gas-phase fragmentation [RuI2(CO)4]⁻ (weakly associated fragments) → [RuI2(CO)3]⁻ + CO by ωB97M-V//ωB97X-D3(BJ) (remark: not checked against measurements) => ΔE of dissociation at 0 K 0.11 eV
gas-phase dissociation Sn(tBu)⁺ → Sn⁺ + tBu by ωB97M-V//ωB97X-D3(BJ) (remark: not checked against measurements) => ΔE of dissociation at 0 K 2.31 eV
gas-phase reaction AsOCl2⁻ → AsCl2 + O⁻ by ωB97M-V//ωB97X-D3(BJ) (remark: not checked against measurements) => ΔE of dissociation at 0 K 5.97 eV
gas-phase dissociation C2F5CH=CH2⁺ → CH2CHCF2CF2 + F⁺, parent molecule: 3,3,4,4,4-pentafluoro-1-butene by ωB97M-V//ωB97X-D3(BJ) (remark: not checked against measurements) => ΔE of dissociation at 0 K 12.01 eV